DFT results

Crystal, Space group, Case, Method, Remark, Result
low-cristobalite SiO2 (101) facet terminated by single silanols at 4.9/nm², -, "C atom (in a molecule with no bond to the surface; bonded to H and 2 N; C-N 1.33 Å) of intact adsorbed 1,2,4-triazole, adsorbed at an areal density of 0.61/nm²", r²SCAN+rVV10, -, bond length C-H 1.08 Å; height above the adsorbate-free surface's top heavy atom 1.3 Å
"Al(N(CH3)2)2 + IrCl(CO)3 → Al(N(CH3)2)2Cl + Ir(CO)3 (all species adsorbed, IrAl(110), Al/Ir termination)", -, -, optB88-vdW//rev-vdW-DF2, "the same calculation in rev-vdW-DF2 missed its lab check; a lower path, on which other bonds change too, may exist; only an estimate, as no saddle converged", activation barrier from the separately adsorbed reactants 0.39 eV
pristine Ru(0001), -, "C atom (bonded to 3 H and Si; one of 3 alike) of intact adsorbed SiMe3(OH), adsorbed at an areal density of 0.99/nm²", RPBE ΔSCF on r²SCAN+rVV10 geometries, "its lab check passed, but had no case like this", "core-level C 1s binding energy (from the Fermi level, calibrated to one measured line) 284.05 eV"
amorphous InGaZnO4 of low density (5.53 g/cm³), -, "O atom (bonded to 3 In; 3.23 Å from the defect) at an O vacancy (charge 0; the missing O was bonded to 2 In and 2 Zn; nearest metals In at 1.6 Å, In at 1.9 Å, Zn at 2.4 Å, Zn at 3.1 Å and Ga at 3.6 Å)", r²SCAN, such values missed their lab check; a learned potential made the glass, quadrupole coupling C_Q of ¹⁷O 4.06 MHz; field-gradient asymmetry η 0.13
biaxially strained (−1.5%) clean Si(001)-(2×1), -, "reaction Sn (second layer) + Si (top layer) → Sn (top layer) + Si (second layer) (direct exchange between the top two layers; the two bonded atoms swap places directly, with no adatom or vacancy to help), 2.29 nm² supercell", transition-state theory on rev-vdW-DF2//r²SCAN+rVV10, not checked against measurements; a bare dimer is flat rather than buckled in some state; a spin crossing wasn't calculated; a structure isn't fully relaxed; its electronic state is in doubt, log10 of the rate constant of crossing the barrier in s⁻¹ (400 °C) 8.5; log10 of the rate constant of crossing the barrier in s⁻¹ (600 °C) 9.6; log10 of the rate constant of crossing the barrier in s⁻¹ (800 °C) 10.3; log10 of the rate constant of crossing the barrier in s⁻¹ (1000 °C) 10.8
"detachment of C6H6 from surface-bound Mo(C6H6), with both C6H6 and Mo staying adsorbed, on Mo(110)", -, -, harmonic transition-state theory on r²SCAN+rVV10//rev-vdW-DF2, the same calculation in rev-vdW-DF2 missed its lab check on barriers, "log10 of the forward rate constant in s⁻¹ (200 °C) 8.1; log10 of the forward rate constant in s⁻¹ (300 °C) 9.0; log10 of the forward rate constant in s⁻¹ (400 °C) 9.6; log10 of the backward rate constant in s⁻¹ (300 °C, per site at unit coverages) 8.9"
unsupported (100) nanosheet comprising 6 cationic layers of m-HfO2 (P21/c), -, "double-sided H2O adsorption, 4 per side per 27 Å² cell", r²SCAN+rVV10, not checked against measurements; some molecules are loosely bound and turn easily; sensitive to the arrangement of H, "magnitude of the difference between its faces' vacuum levels 0.01 eV; change in ionisation energy from the bare film (from the bulk band edge, mean of both faces) -0.21 eV"
β-Si3N4(0001) with a NH2 coverage of 6.0 nm⁻² and a NH coverage of 6.0 nm⁻², -, "etch step (*N)SiF3 + PF5(g) → *N(PF4) + SiF4(g) (PF5 breaking the last Si-N back bond; once the site has reacted with 2 HF; the site also has a dative bond), 1.50 nm² supercell", HSE06-D3(BJ)//r²SCAN+rVV10, not checked against measurements; other bonds change too; the by-product is still bonded; the reference surface relaxed to a lower form, "reaction energy (from the separated reactants to the adsorbed products, before desorption) 0.05 eV; desorption energy of the gaseous product -0.05 eV"
monoclinic ZrO2, P21/c, "W on Zr's site, in its lowest form at each charge", DD-r²SCAN, the supercell may bias an open shell's anisotropy; not checked against measurements, "slope of the formation energy with tensile biaxial strain in the (001) plane (charge +1, Fermi level at the valence band top) 133 meV/%; slope of the formation energy with tensile strain under uniaxial stress along [100] (charge +1, Fermi level at the valence band top) 68 meV/%"
wurtzite GaN, P63mc, "Ge on N's site, net spin 0 μB at charge +5 and 1 μB at charge +4, in a metastable form at charge +5", r²SCAN, it has rearranged away from the named sites; the same atoms are lower as another defect; one charge is never the lowest (negative U); an unsure charge correction; one charge would lose its carrier to a band; such energies were too low in their lab check, vertical emission energy if radiative (electron capture at charge +5) 2.36 eV
cubic O3Y2, "Ia-3, No. 206", "F_O–V_Y, charge -2, on the Y site with 6 O at 2.28 Å, atom: F with 3 Y at 2.26 to 2.40 Å and 2 O at 2.79 to 2.81 Å, part of the defect", HSE06 ΔSCF on r²SCAN geometries, "such values missed their lab check, which had only other elements", core-level F 1s binding-energy shift (relative to F on O's site at charge +1) -1.41 eV